DFT results

At the r2SCAN meta-GGA level, the (11-20) surface of LaCr6S8 in R-3 (ending in S over CrS) shows a surface energy of 0.5 J/m².